{"formula": "ThCoH4", "sg": "P2_1/m", "xc": "r2SCAN meta-GGA", "computed band gap [eV]": 0.00}
{"formula": "Na2BaH3I", "sg": "I4mm", "xc": "rev-vdW-DF2", "volume [Å³ per atom]": 21.8}
{"formula": "vacancy-ordered double perovskite Cs2TeI6", "xc": "DD-RSH-CAM with spin-orbit coupling", "computed excess of the least direct gap over the band gap by DD-RSH-CAM [eV]": 0.28}
{"formula": "WOBr3", "sg": "P-1", "xc": "derived from perturbation theory for the dielectric response (r²SCAN)", "largest principal refractive index": 2.81, "largest principal Born charge of W [e]": 11.54}
{"formula": "LiGaF4", "sg": "P2_1/c", "xc": "r2SCAN meta-GGA", "computed band gap [eV]": 6.49}
{"formula": "SrPdAl", "sg": "Cmcm", "xc": "r2SCAN meta-GGA", "volume [Å³ per atom]": 22.7}
{"formula": "Cu2ZnSiSe4", "sg": "I-4", "xc": "r2SCAN meta-GGA", "volume [Å³ per atom]": 21.1}
{"formula": "CsCd4As2I3", "sg": "P4_2/mmc", "xc": "r²SCAN+rVV10", "density [g/cm³]": 5.20, "energy above competing phases [meV/atom]": 28, "cohesive energy [eV/atom]": 2.29}
{"formula": "GeICl", "sg": "P21/m", "case": "gap: HSE06, wavelength: 589, thickness: 500", "xc": "r²SCAN with independent particles and HSE06's gap", "spread of the onset of absorption between polarisations [eV]": 1.30, "limiting solar efficiency of a film 500 nm thick [%]": 30.6, "electronic permittivity by independent particles": 5.14}
{"formula": "Li3CuGeS4", "sg": "P-42m", "xc": "HSE06 hybrid DFT", "computed band gap [eV]": 1.38}
{"formula": "KLiSeO4", "sg": "Cc", "xc": "r2SCAN meta-GGA", "volume [Å³ per atom]": 15.1}
{"formula": "KZn2As2", "sg": "I4/mmm", "xc": "rev-vdW-DF2", "magnetic moment [μB per atom]": 0.00}